[PBE+U] Eu₃CrC₃ (P6₃/m): maximum local spin moment = 6.640 Bohr magnetons
[DFT-PBE] ordered Mn₂HfSi₁.₅Ge₀.₅ (Pma2): maximum local spin moment = 2.040 Bohr magnetons